First-principles data

The point defect Cd_Sn in Ba2Sn in Pnma (1 out of 8) was studied in DFT-PBE, where its net spin moment of the cell equals 0.000 μB and its largest spin moment on one atom equals 0.000 μB.